gaseous HfCl3(NEt2)⁻, doublet, anion of: trichloro(diethylamido)hafnium / ωB97X-D3(BJ) / largest Cl-Hf-N angle: 133 degrees